Computed values

SiO2(101) (α-cristobalite, 4.9 single silanols/nm²), band of the rock of CH3 bonded to Si (mixed with the antisymmetric Si-C stretch of CH3 bonded to Si; the 2nd highest in wavenumber of 3 such; 2 modes per cell) at the reacting site before the step O-SiMe3* + Sn(NMe2)4 → O-Sn(NMe2)3* + SiMe3(NMe2) (earlier: SiMe3(NMe2) binds at O-H and loses NMe2 as HNMe2), 1.6 nm² cell; PBEsol (remark: not checked against measurements); surface-normal component of the infrared intensity per cell 0.2 km/mol